LiPt (P-6m2, #187) (no grain boundaries, completely diffuse surface scattering, orientation average) was studied in r²SCAN + a Boltzmann size-effect model (remark: not checked against measurements; its bulk resistivity comes from a calculation that missed its lab check), where its electrical resistivity at T = 295 K for a square cross-section interconnect line with 5 nm width equals 40.9 μΩ-cm, its electrical resistivity at T = 295 K for a square cross-section interconnect line with 10 nm width equals 23.5 μΩ-cm, its electrical resistivity at T = 295 K for a square cross-section interconnect line with 20 nm width equals 14.7 μΩ-cm and its electrical resistivity at T = 295 K for a square cross-section interconnect line with 50 nm width equals 9.40 μΩ-cm. Within harmonic transition-state theory on rev-vdW-DF2, CH3CCH* dissociation to CH3CC* + H* at the (110) surface of molybdenum (remark: this method missed its lab check on barriers) is found to have a 200 °C forward rate constant, log10(k/s⁻¹) of 3.3, a 300 °C forward rate constant, log10(k/s⁻¹) of 5.1, a 400 °C forward rate constant, log10(k/s⁻¹) of 6.3, a log10 of the backward rate constant in site⁻¹ s⁻¹ at 300 °C and unit coverages of 3.8 and a log10 of the reactive uptake coefficient per gas-surface collision at T = 300 °C of 0.0. Within LAK on r²SCAN geometries, an In atom (bonded to 5 O and 1 H; to 6 O without the defect; 1.90 Å from the defect) at an O vacancy holding one H (charge -1; as H on metal; the missing O was bonded to 3 In and 1 Zn; nearest metals Zn at 1.8 Å, In at 1.8 Å, In at 2.2 Å, Zn at 2.9 Å and In at 3.2 Å) in In-Zn-O in the amorphous phase (In:Zn at. ratio 2:1) (remark: such values missed their lab check, which had only other elements; a learned potential made the glass; it may ionize in a larger cell; metals trap two of the electrons, and in HSE06 such forms are almost never as stable as charge +1) is found to have an indium-115 quadrupolar coupling C_Q of 123 MHz. the vapor-phase conversion of PtCl2(CO)2 into PtH(OH)Cl2(CO)2 via H2O oxidative addition was studied in transition-state theory with Eckart tunneling on PW6B95-D3(BJ)//ωB97X-D3(BJ) (remark: the same calculation in ωB97M-V missed its lab check on rates; may be far slower at low pressure), where its log₁₀ of the second-order rate constant (cm³ molecule⁻¹ s⁻¹) in the infinite-pressure limit at 100 °C equals -51.2, its log₁₀ of the second-order rate constant (cm³ molecule⁻¹ s⁻¹) in the infinite-pressure limit at 200 °C equals -43.3, its log₁₀ of the second-order rate constant (cm³ molecule⁻¹ s⁻¹) in the infinite-pressure limit at 300 °C equals -38.0 and its log₁₀ of the second-order rate constant (cm³ molecule⁻¹ s⁻¹) in the infinite-pressure limit at 400 °C equals -34.3. Dissolved Cu in MoSi2 (I4/mmm) (rich limits set by the pure elements or spontaneous vacancies, ignoring other compounds) was studied in optB86b-vdW on r²SCAN geometries (remark: the same calculation in r2SCAN missed its lab check; may not be converged with the cell's size; this route is in doubt), where its Q (V_Mo mechanism, equilibrium, Mo-rich, from the most stable site) equals 11.79 eV, its activation energy for Si-vacancy-mediated diffusion at equilibrium under Mo-rich conditions, referenced to the most stable site equals 2.54 eV, its activation energy for Mo-vacancy-mediated diffusion at equilibrium under Si-rich conditions, referenced to the most stable site equals 8.35 eV and its Q (V_Si mechanism, equilibrium, Si-rich, from the most stable site) equals 3.23 eV. wurtzite Al0.67Sc0.33N with 8.33% Si on the cation sublattice and 8.33% C on the anion sublattice (0 GPa, Al28Sc16Si4C4N44 quasirandom supercell, single configuration, one polar domain) was studied in r²SCAN (remark: not checked against measurements), where its C11 equals 314 GPa, its C12 equals 152 GPa, its C13 equals 129 GPa, its C33 equals 214 GPa and its C44 equals 107 GPa. An O atom (bonded to 2 In and 2 Zn; 2.68 Å from the defect) at an O vacancy holding one H (charge -1; as H on metal; the missing O was bonded to 1 In, 1 Ga and 1 Zn; nearest metals In at 1.5 Å, Ga at 1.7 Å, Zn at 1.9 Å, Zn at 3.4 Å and Zn at 3.4 Å) in InGaZnO4 in a low-density amorphous state at 5.24 g/cm³ was studied in r²SCAN (remark: not checked against measurements; a learned potential made the glass; metals trap two of the electrons, and in HSE06 such forms are almost never as stable as charge +1; without the cell's charged background, about 0.2 eV higher per unit of positive charge; with the core hole its sign may differ), where its initial-state oxygen 1s core-electron binding energy minus its mean value in the film without defects equals -0.18 eV and its ΔEB(O 1s, initial state) with respect to the same site in the defect-free cell equals 0.02 eV. Within transition-state theory on r²SCAN+rVV10, the reaction Si2H6(g) + H* → SiH3* + SiH4(g) (exchange with a surface group; the molecule's Si atom gives one of its own H atoms to the leaving group, and takes the surface's) at a surface Si atom that is rebonded to a step on Si(001)-(2×1):H with rebonded SB steps (lateral cell area of 4.73 nm²) (remark: not checked against measurements) is found to have a log10 k (s⁻¹) for barrier crossing from the adsorbed state, 800 °C of 4.4 and a log10 k (s⁻¹) for barrier crossing from the adsorbed state, 1000 °C of 5.7. Within RPBE, the Mo(110)/OsSi(110) interface (bcc Mo, CsCl-type OsSi) (lower crystal first, 11:6 ratio of surface cells, max. strain 1.4%, 9° between close-packed directions of adjacent crystals) (remark: the same calculation in r2SCAN missed its lab check; an idealized interface) is found to have an adhesion work of OsSi atop Mo of 3.52 J/m². Sc-doped wurtzite GaN with Sc on 50% of cation sites ((0001)-oriented film at +1% biaxial strain, single Ga24Sc24N48 special quasirandom structure, lowest unconstrained polarization-switching path found for 48 formula units) was studied in HSE06 on r²SCAN+rVV10 geometries (remark: not checked against measurements), where its polarisation switching barrier equals 53.6 meV per formula unit. wurtzite-structure AlN containing 4.17 at.% calcium and 4.17 at.% silicon relative to total cations (0 GPa, Al44Ca2Si2N48 quasirandom supercell, single configuration, one polar domain) was studied in GGA-PBEsol (remark: not checked against measurements), where its C11 equals 355 GPa, its C12 equals 133 GPa, its C13 equals 109 GPa, its C33 equals 335 GPa and its C44 equals 104 GPa. Within PW6B95-D3(BJ)//ωB97X-D3(BJ), the reaction of MoO2Br2 with N2H4 to form MoO2(NH2NH)Br and HBr in the gas phase (remark: the same calculation in ωB97M-V missed its lab check on activation energies) is found to have a TS enthalpy at 298 K relative to separated reactants (singlet pathway, step 1 of 2) of 9.5 kJ mol⁻¹. An O atom (bonded to 3 Ga; 3.70 Å from the defect) at interstitial H (charge +1; as a hydroxyl; nearest metals Zn at 2.4 Å, In at 2.5 Å, In at 2.7 Å, Ga at 3.0 Å and In at 3.0 Å) in a-In–Ga–Zn–O with cation ratio In:Ga:Zn = 3:1:2 was studied in r²SCAN (remark: not checked against measurements; a learned potential made the glass; without the cell's charged background, about 0.2 eV higher per unit of positive charge; with the core hole its sign may differ), where its initial-state oxygen 1s core-electron binding energy minus its mean value in the film without defects equals 0.81 eV and its ΔEB(O 1s, initial state) with respect to the same site in the defect-free cell equals 0.00 eV. Tetrakis(ethylmethylamido)hafnium adsorbed on β-Si3N4(0001) with surface group densities of 6.0 nm⁻² (OH) and 6.0 nm⁻² (NH) (slab cell with a surface area of 1.50 nm²) was studied in transition-state theory on rev-vdW-DF2//r²SCAN+rVV10 (remark: not checked against measurements; the slab has a lower form), where its Arrhenius activation energy for molecular desorption (250 °C) equals 0.92 eV, its log10 of the molecular desorption rate constant in s⁻¹ at 150 °C equals 9.3, its log10 of the molecular desorption rate constant in s⁻¹ at 250 °C equals 11.5 and its log10 of the molecular desorption rate constant in s⁻¹ at 350 °C equals 12.9. The boron–oxygen complex (B_C–O_i) in 4H-SiC (4H polytype, charge +1, on the C site with 4 Si at 1.89 Å, atom: O with 1 B at 1.38 Å and 2 Si at 1.75 to 1.76 Å, part of the defect) was studied in PBEsol ΔSCF on r²SCAN geometries (remark: such values missed their lab check), where its O 1s XPS chemical shift vs. O on the C site (q = +2) equals -0.62 eV. A C atom (in C12H15Ru; bonded to 2 H and 2 C; one of 2 alike) of reacted (benzene)(1,3-cyclohexadiene)ruthenium (turned into C12H15Ru (with H from the slab, on Si)) on H-terminated Si0.5Ge0.5(100)-(2×1) (one H per dimer atom) (at a coverage of 0.82/nm²) was studied in PBEsol ΔSCF on r²SCAN+rVV10 geometries (remark: not checked against measurements; one random arrangement of the alloy; other products may be lower), where its core-level C 1s binding-energy shift (relative to C bonded to 2 H and 2 C in gaseous Ru(C6H6)(chd)) equals -0.15 eV.